Calculations on a surface Zr atom (bonded to 6 O, and to O of the adsorbate; 1.5 Å below the adsorbate-free surface's top heavy atom) beside intact adsorbed EtCOOH on OH-terminated m-ZrO2(-111) (4.5 bridging OH nm⁻²) (coverage 0.75 per nm²) with r2SCAN ΔSCF on r2SCAN+rVV10 geometries (remark: its lab check passed, but had no case like this; its calibration, in a metal, may not carry over; at best metastable, as a reacted form is lower; a bond of the surface opens; less sure for a transition metal in a compound) yield a Zr 3d5/2 BE (vs. E_vac of the adsorbate-free surface, one-point calibration to experiment) of 186.20 eV.
With PBEsol ΔSCF on r2SCAN+rVV10 geometries, we obtain for a Zr atom (bonded to 4 Cl, and to 2 O of the surface) of intact adsorbed ZrCl4 on bare (001) surface of monoclinic HfO2 (coverage 0.95 per nm²) (remark: its lab check passed, but had no case like this; the surface is metastable, as it has a lower form; partly dissociated, with a bond stretched by over 18%; its calibration, in a metal, may not carry over; a bond of the surface opens; less sure for a transition metal in a compound) a Zr 3d5/2 BE (vs. E_vac of the adsorbate-free surface, one-point calibration to experiment) of 187.21 eV.
Calculations on a Zr atom (bonded to 3 N and 5 C, and to Si of the surface) of intact adsorbed ZrCp(NMe2)3 on bare (001) surface of C54-TiSi2 (coverage 0.64 per nm²) with RPBE ΔSCF on r2SCAN+rVV10 geometries (remark: its lab check passed, but had no case like this; the thin slab distorts; the surface is metastable, as it has a lower form; its calibration, in a metal, may not carry over; at best metastable, as a reacted form is lower; less sure for a transition metal in a compound) yield a Zr 3d5/2 BE (vs. EF, one-point calibration to experiment) of 180.89 eV.
With PBEsol ΔSCF on r2SCAN+rVV10 geometries, we obtain for a Zr atom (in C6H18N3Zr; bonded to 3 N, and to 2 N of the surface) of the adsorbed product of the step N-Zr(NEtMe)3* + NH3 → N-Zr(NH2)(NEtMe)2* + HNEtMe (earlier: Zr(NEtMe)4 binds at N-H and loses NEtMe as HNEtMe) on (0001) face of beta-Si3N4 bearing 6.0 NH2 and 6.0 NH species per square nanometre (coverage 0.67 per nm²) (remark: its lab check passed, but had no case like this; its calibration, in a metal, may not carry over; the product may have lower forms; less sure for a transition metal in a compound) a Zr 3d5/2 BE (vs. E_vac of the adsorbate-free surface, one-point calibration to experiment) of 183.87 eV.
Calculations on a Zr atom (in Cl3Zr; bonded to 3 Cl, and to 3 O of the surface) of reacted ZrCl4 (split into Cl3Zr (on In and O) and Cl (on In)) on clean (111) facet of bixbyite-structured In2O3 (coverage 0.56 per nm²) with HSE06 ΔSCF on r2SCAN+rVV10 geometries (remark: its lab check passed, but had no case like this; its calibration, in a metal, may not carry over; other products may be lower; less sure for a transition metal in a compound) yield a Zr 3d5/2 BE (vs. E_vac of the adsorbate-free surface, one-point calibration to experiment) of 187.44 eV.
Calculations on a Zr atom (in C9H24N3O3Zr; bonded to 3 N, and to 2 O of the surface) of the adsorbed product of the step O-Zr(NEtMe)3* + O3 → O-Zr(NEtMe)2(NMeCHMe-OOOH)* (earlier: Zr(NEtMe)4 binds at O-H and loses NEtMe as HNEtMe) on hydroxylated α-cristobalite SiO2(101) (single silanols, 4.9 OH/nm²) (coverage 0.61 per nm²) with PBEsol ΔSCF on r2SCAN+rVV10 geometries (remark: its lab check passed, but had no case like this; its calibration, in a metal, may not carry over; the product may have lower forms; less sure for a transition metal in a compound) yield a Zr 3d5/2 BE (vs. E_vac of the adsorbate-free surface, one-point calibration to experiment) of 185.67 eV.
With r2SCAN ΔSCF on r2SCAN+rVV10 geometries, we obtain for a Zr atom (in C6H18N3Zr; bonded to 3 N, and to 2 O of the surface) of the adsorbed product of the step O-H* + Zr(NMe2)4 → O-Zr(NMe2)3* + HNMe2 on a-Ta2O5 (4.7 OH/nm²) (coverage 0.79 per nm²) (remark: its lab check passed, but had no case like this; one small patch, and a learned potential made the glass; the surface is metastable, as it has a lower form; its calibration, in a metal, may not carry over; the product may have lower forms; less sure for a transition metal in a compound) a Zr 3d5/2 BE (vs. E_vac of the adsorbate-free surface, one-point calibration to experiment) of 185.32 eV.
Calculations on a Zr atom (in C9H24N3Zr; bonded to 3 N, H and C, and to 2 O of the surface) of reacted Zr(NEtMe)4 (split into C9H24N3Zr (on Mo and O) and C3H8N (on Mo)) on p(2×1)-O/Mo(110) (0.5 ML, threefold hollow) (coverage 0.55 per nm²) with PBEsol ΔSCF on r2SCAN+rVV10 geometries (remark: its lab check passed, but had no case like this; its calibration, in a metal, may not carry over; other products may be lower; less sure for a transition metal in a compound) yield a Zr 3d5/2 BE (vs. EF, one-point calibration to experiment) of 180.31 eV.